First-principles data

N substituting for one Rh atom at a depth of 4.0 Å in Rh(110), off-site relaxation of N by rev-vdW-DF2 -> height of N above the clean surface's top atoms -2.47 Å, displacement of N from the lattice site 2.03 Å, distance from N to the nearest Rh 1.96 Å, Bader charge of N -0.77 e, largest displacement of a host atom 0.15 Å
substitutional N on the Si site 4.6 Å below the Si/Ti-terminated C54-TiSi2(131) surface, lattice constants ordered a < b < c, nitrogen displaced from the site upon relaxation by rev-vdW-DF2 -> height of N above the clean surface's top atoms -4.66 Å, displacement of N from the lattice site 1.16 Å, distance from N to the nearest Si 1.82 Å, distance from N to the nearest Ti 1.92 Å, Bader charge of N -1.67 e, largest displacement of a host atom 0.27 Å
subsurface interstitial N under the Si-terminated tetragonal MoSi2(112) surface, 1.2 N atoms/nm², most stable site up to 2.15 Å deep by rev-vdW-DF2 -> height of N above the clean surface's top atoms -1.02 Å, distance from N to the nearest Si 1.74 Å, Bader charge of N -2.02 e
N in place of one Al atom in the top plane of the Al/Ir-terminated IrAl(110) surface, N relaxes off the site by rev-vdW-DF2 (remark: metastable, as the impurity lies lower away from the site) -> height of N above the clean surface's top atoms 0.31 Å, displacement of N from the lattice site 1.50 Å, distance from N to the nearest Al 1.91 Å, distance from N to the nearest Ir 2.02 Å, Bader charge of N -1.14 e, largest displacement of a host atom 0.37 Å
N at a subsurface interstitial site of Al-terminated RuAl(100), nitrogen overlayer of 5.6 atoms/nm² (4 per cell), most loosely bound atom at its most stable interstitial site within a depth of 2.15 Å, others left adsorbed by rev-vdW-DF2 (remark: metastable, as a structure with another adatom moved lies lower) -> height of N above the clean surface's top atoms -1.25 Å, distance from N to the nearest Al 1.84 Å, distance from N to the nearest Ru 2.08 Å, distance from N to the nearest other N of the layer 2.52 Å, Bader charge of N -1.57 e
N in place of one Si atom 0.4 Å below the Si-terminated NbSi2(10-12) surface, N relaxes off the site by rev-vdW-DF2 -> height of N above the clean surface's top atoms -0.19 Å, displacement of N from the lattice site 1.53 Å, distance from N to the nearest Nb 1.91 Å, Bader charge of N -1.12 e, largest displacement of a host atom 0.20 Å
TS geometry for migration of atomic nitrogen into the TaSi2(10-12) surface terminated by Si, between the most favorable site in the first 2.15 Å below the surface and the most favorable one 2.15–4.3 Å down, 1.0 N atoms/nm² by rev-vdW-DF2 (remark: the saddle leads to a state with a displaced host atom) -> height of N above the clean surface's top atoms -1.78 Å, distance from N to the nearest Si 1.81 Å, distance from N to the nearest Ta 2.06 Å, Bader charge of N -1.67 e
subsurface interstitial N under the Ru(0001) surface, the most weakly bound atom of an adsorbed layer of 5.2 N atoms/nm² (3 per cell), with the others left on the surface, most stable site up to 2.15 Å deep by rev-vdW-DF2 -> height of N above the clean surface's top atoms -1.09 Å, distance from N to the nearest Ru 1.84 Å, distance from N to the nearest other N of the layer 3.04 Å, Bader charge of N -0.86 e
N in place of one Si atom 3.1 Å below the Si-terminated PtSi(011) surface, axes b < a < c, N relaxes off the site by rev-vdW-DF2 (remark: a host atom moved far off its site; metastable, as the impurity lies lower away from the site) -> height of N above the clean surface's top atoms -3.06 Å, displacement of N from the lattice site 2.16 Å, distance from N to the nearest Si 1.74 Å, distance from N to the nearest Pt 2.08 Å, Bader charge of N -1.69 e, largest displacement of a host atom 1.34 Å
subsurface interstitial N under the Si-terminated tetragonal WSi2(112) surface, 1.2 N atoms/nm², most stable site 2.15 to 4.3 Å deep by rev-vdW-DF2 -> height of N above the clean surface's top atoms -3.49 Å, distance from N to the nearest Si 1.77 Å, distance from N to the nearest W 1.99 Å, Bader charge of N -1.99 e
substitutional N at the Co site 0.9 Å below the Co/Si-terminated CoSi(100) surface, off-site relaxation of N by rev-vdW-DF2 (remark: metastable, as the impurity lies over 1 eV lower away from the site) -> height of N above the clean surface's top atoms -0.68 Å, displacement of N from the lattice site 1.08 Å, distance from N to the nearest Si 1.79 Å, distance from N to the nearest Co 2.18 Å, Bader charge of N -1.94 e, largest displacement of a host atom 0.47 Å
one N-for-Al substitution 4.0 Å deep in Al3Ta(110) with Al termination, off-site relaxation of N by rev-vdW-DF2 -> height of N above the clean surface's top atoms -2.59 Å, displacement of N from the lattice site 1.92 Å, distance from N to the nearest Ta 1.98 Å, distance from N to the nearest Al 2.12 Å, Bader charge of N -1.96 e, largest displacement of a host atom 0.19 Å
N in place of one Zr atom 1.1 Å below the Si-terminated ZrSi2(021) surface, axes c < a < b, N relaxes off the site by rev-vdW-DF2 (remark: metastable, as a structure with a displaced host atom lies lower) -> height of N above the clean surface's top atoms 0.29 Å, displacement of N from the lattice site 2.39 Å, distance from N to the nearest Si 1.73 Å, Bader charge of N -2.00 e, largest displacement of a host atom 0.35 Å
N substituting for one W atom at a depth of 1.5 Å in W(100), off-site relaxation of N by rev-vdW-DF2 (remark: metastable, as a structure with a displaced host atom lies over 1 eV lower) -> height of N above the clean surface's top atoms 0.26 Å, displacement of N from the lattice site 1.73 Å, distance from N to the nearest W 2.06 Å, Bader charge of N -1.40 e, largest displacement of a host atom 0.51 Å
nitrogen replacing one host atom in the outermost plane of the molybdenum (110) surface, off-site relaxation of N by rev-vdW-DF2 (remark: metastable, as the impurity lies lower away from the site) -> height of N above the clean surface's top atoms 0.16 Å, displacement of N from the lattice site 1.42 Å, distance from N to the nearest Mo 2.04 Å, Bader charge of N -1.25 e, largest displacement of a host atom 0.30 Å
N in place of one Si atom 5.4 Å below the Sc-terminated ScSi(010) surface, axes c < a < b, N relaxes off the site by rev-vdW-DF2 -> height of N above the clean surface's top atoms -4.53 Å, displacement of N from the lattice site 0.86 Å, distance from N to the nearest Sc 2.06 Å, Bader charge of N -1.73 e, largest displacement of a host atom 0.39 Å
nitrogen replacing one aluminum atom in the outermost layer of the (110) surface of RhAl terminated by aluminum and rhodium, off-site relaxation of N by rev-vdW-DF2 (remark: metastable, as the impurity lies lower away from the site) -> height of N above the clean surface's top atoms 0.26 Å, displacement of N from the lattice site 1.43 Å, distance from N to the nearest Al 1.88 Å, distance from N to the nearest Rh 2.03 Å, Bader charge of N -1.19 e, largest displacement of a host atom 0.30 Å
N at a subsurface interstitial site of Ta(110), areal nitrogen concentration 1.6 nm⁻², lowest-energy configuration with the atom 2.15–4.3 Å below the surface by rev-vdW-DF2 -> height of N above the clean surface's top atoms -3.38 Å, distance from N to the nearest Ta 2.03 Å, Bader charge of N -1.69 e
N at a subsurface interstitial site of the Ni/Si-terminated NiSi(111) surface, axes b < a < c, 1.3 N atoms/nm², most stable site 2.15 to 4.3 Å deep by rev-vdW-DF2 -> height of N above the clean surface's top atoms -2.82 Å, distance from N to the nearest Si 1.75 Å, distance from N to the nearest Ni 1.95 Å, Bader charge of N -1.80 e
N at a subsurface interstitial site of Ir(100), 1.7 × 10¹⁴ N atoms/cm², most stable position down to a depth of 2.15 Å by rev-vdW-DF2 (remark: the real surface reconstructs, unlike this one) -> height of N above the clean surface's top atoms -0.46 Å, distance from N to the nearest Ir 1.93 Å, Bader charge of N -0.77 e
N in place of one Ti atom 4.0 Å below the Al-terminated Al3Ti(110) surface, N relaxes off the site by rev-vdW-DF2 -> height of N above the clean surface's top atoms -5.32 Å, displacement of N from the lattice site 1.83 Å, distance from N to the nearest Al 1.93 Å, distance from N to the nearest Ti 1.98 Å, Bader charge of N -2.30 e, largest displacement of a host atom 0.21 Å
nitrogen replacing one host atom in the outermost plane of the copper (111) surface, off-site relaxation of N by rev-vdW-DF2 -> height of N above the clean surface's top atoms -0.11 Å, displacement of N from the lattice site 1.03 Å, distance from N to the nearest Cu 1.87 Å, Bader charge of N -0.96 e, largest displacement of a host atom 0.34 Å
one N atom filling a single Cu vacancy 1.0 Å beneath the Al-terminated (001) facet of CuAl2 (θ), off-site relaxation of N by rev-vdW-DF2 (remark: metastable, as a structure with a displaced host atom lies lower) -> height of N above the clean surface's top atoms 0.33 Å, displacement of N from the lattice site 1.31 Å, distance from N to the nearest Al 1.97 Å, Bader charge of N -2.40 e, largest displacement of a host atom 0.40 Å
N at a subsurface interstitial site of Al(111), 2.0 × 10¹⁴ N atoms/cm², most stable position down to a depth of 2.15 Å by rev-vdW-DF2 -> height of N above the clean surface's top atoms -1.67 Å, distance from N to the nearest Al 1.89 Å, Bader charge of N -2.38 e
substitutional N at the Ti site 5.1 Å below the Si/Ti-terminated TiSi(210) surface, axes b < c < a, N relaxes off the site by rev-vdW-DF2 -> height of N above the clean surface's top atoms -4.10 Å, displacement of N from the lattice site 1.74 Å, distance from N to the nearest Si 1.89 Å, distance from N to the nearest Ti 2.03 Å, Bader charge of N -1.89 e, largest displacement of a host atom 0.32 Å
TS geometry for migration of atomic nitrogen into the Al3Sc(111) surface terminated by both Al and Sc, N coverage 1.1 atoms/nm², between the most stable surface site and the most stable subsurface site up to 2.15 Å deep by rev-vdW-DF2 -> height of N above the clean surface's top atoms -0.66 Å, distance from N to the nearest Al 1.87 Å, distance from N to the nearest Sc 2.02 Å, Bader charge of N -2.15 e